First-principles data

| crystal | symmetry | method | result |
|---|---|---|---|
| Ta10Ge7 | P-31m | DFT (r2SCAN) | Drude plasma energy ħΩ_p 2.92 eV; r.m.s. Fermi speed 3.41 ×10⁵ m/s; ρλ 21.1 ×10⁻¹⁶ Ω m²; minimum plasma frequency 2.90 eV; ωp,max 2.96 eV; electrical resistivity times electron mean free path (ρ·λ) for transport along the best axis 20.5 ×10⁻¹⁶ Ω m² |
| CaPd5Ga2 | Immm | DFT (r2SCAN) | Drude plasma energy ħΩ_p 4.56 eV; r.m.s. Fermi speed 7.20 ×10⁵ m/s; ρλ 17.7 ×10⁻¹⁶ Ω m²; minimum plasma frequency 3.55 eV; ωp,max 5.53 eV; electrical resistivity times electron mean free path (ρ·λ) for transport along the best axis 12.7 ×10⁻¹⁶ Ω m² |
| La2Pd2Pt6Sb | Amm2 | DFT (r2SCAN) | Drude plasma energy ħΩ_p 3.36 eV; r.m.s. Fermi speed 4.41 ×10⁵ m/s; ρλ 20.3 ×10⁻¹⁶ Ω m²; minimum plasma frequency 2.34 eV; ωp,max 4.08 eV; electrical resistivity times electron mean free path (ρ·λ) for transport along the best axis 14.2 ×10⁻¹⁶ Ω m² |
| Au2SnAs | R-3m | DFT (r2SCAN) | Drude plasma energy ħΩ_p 7.53 eV; r.m.s. Fermi speed 10.2 ×10⁵ m/s; ρλ 9.53 ×10⁻¹⁶ Ω m²; minimum plasma frequency 6.45 eV; ωp,max 8.01 eV; electrical resistivity times electron mean free path (ρ·λ) for transport along the best axis 8.68 ×10⁻¹⁶ Ω m² |
| Ti4AuGaN2 | P-6m2 | DFT (r2SCAN) | Drude plasma energy ħΩ_p 2.83 eV; r.m.s. Fermi speed 2.63 ×10⁵ m/s; ρλ 18.9 ×10⁻¹⁶ Ω m²; minimum plasma frequency 2.44 eV; ωp,max 3.01 eV; electrical resistivity times electron mean free path (ρ·λ) for transport along the best axis 17.3 ×10⁻¹⁶ Ω m² |
| NiZr6Cl15 | Im-3m | DFT (r2SCAN) | Drude plasma energy ħΩ_p 1.00 eV; r.m.s. Fermi speed 1.46 ×10⁵ m/s; ρλ 75.1 ×10⁻¹⁶ Ω m²; degree of spin polarization of the current 98 % |
| Ti5RhPd4 | P4/mmm | DFT (r2SCAN) | Drude plasma energy ħΩ_p 4.09 eV; r.m.s. Fermi speed 3.30 ×10⁵ m/s; ρλ 10.3 ×10⁻¹⁶ Ω m²; minimum plasma frequency 3.64 eV; ωp,max 4.29 eV; electrical resistivity times electron mean free path (ρ·λ) for transport along the best axis 9.23 ×10⁻¹⁶ Ω m² |
| Ni8Pt | I4/mmm | DFT (r2SCAN) | Drude plasma energy ħΩ_p 6.38 eV; r.m.s. Fermi speed 3.84 ×10⁵ m/s; ρλ 6.16 ×10⁻¹⁶ Ω m²; minimum plasma frequency 6.12 eV; ωp,max 6.50 eV; electrical resistivity times electron mean free path (ρ·λ) for transport along the best axis 6.05 ×10⁻¹⁶ Ω m² |
| MoCrMnGa | F-43m | DFT (r2SCAN) | Drude plasma energy ħΩ_p 3.73 eV; r.m.s. Fermi speed 2.92 ×10⁵ m/s; ρλ 12.1 ×10⁻¹⁶ Ω m²; degree of spin polarization of the current -37 % |
| YMnRhSi2 | I-4m2 | DFT (r2SCAN) | Drude plasma energy ħΩ_p 2.36 eV; r.m.s. Fermi speed 3.16 ×10⁵ m/s; ρλ 30.3 ×10⁻¹⁶ Ω m²; minimum plasma frequency 2.29 eV; ωp,max 2.49 eV; electrical resistivity times electron mean free path (ρ·λ) for transport along the best axis 25.8 ×10⁻¹⁶ Ω m² |
| Ni4Sn3Sb9 | Cm | DFT (r2SCAN) | Drude plasma energy ħΩ_p 2.38 eV; r.m.s. Fermi speed 4.06 ×10⁵ m/s; ρλ 38.4 ×10⁻¹⁶ Ω m²; minimum plasma frequency 1.96 eV; ωp,max 2.66 eV; electrical resistivity times electron mean free path (ρ·λ) for transport along the best axis 31.4 ×10⁻¹⁶ Ω m² |
| Mg8InSn4 | Pm-3m | DFT (r2SCAN) | Drude plasma energy ħΩ_p 4.21 eV; r.m.s. Fermi speed 7.69 ×10⁵ m/s; ρλ 23.0 ×10⁻¹⁶ Ω m² |
| La3Pd2Au4 | C2/m | DFT (r2SCAN) | Drude plasma energy ħΩ_p 3.92 eV; r.m.s. Fermi speed 4.69 ×10⁵ m/s; ρλ 16.3 ×10⁻¹⁶ Ω m²; minimum plasma frequency 3.42 eV; ωp,max 4.20 eV; electrical resistivity times electron mean free path (ρ·λ) for transport along the best axis 14.6 ×10⁻¹⁶ Ω m² |
| Zr2RuSi2 | C2/m | DFT (r2SCAN) | Drude plasma energy ħΩ_p 2.54 eV; r.m.s. Fermi speed 3.26 ×10⁵ m/s; ρλ 26.2 ×10⁻¹⁶ Ω m²; minimum plasma frequency 2.21 eV; ωp,max 2.84 eV; electrical resistivity times electron mean free path (ρ·λ) for transport along the best axis 22.4 ×10⁻¹⁶ Ω m² |
| Hf2TiGa | P4/mmm | DFT (r2SCAN) | Drude plasma energy ħΩ_p 3.06 eV; r.m.s. Fermi speed 3.02 ×10⁵ m/s; ρλ 16.7 ×10⁻¹⁶ Ω m²; minimum plasma frequency 2.94 eV; ωp,max 3.12 eV; electrical resistivity times electron mean free path (ρ·λ) for transport along the best axis 16.3 ×10⁻¹⁶ Ω m² |
| Y10Bi3Sb3 | P-62m | r2SCAN+rVV10 | Drude plasma energy ħΩ_p 2.38 eV; r.m.s. Fermi speed 3.16 ×10⁵ m/s; ρλ 30.8 ×10⁻¹⁶ Ω m²; minimum plasma frequency 1.98 eV; ωp,max 3.03 eV; electrical resistivity times electron mean free path (ρ·λ) for transport along the best axis 20.7 ×10⁻¹⁶ Ω m² |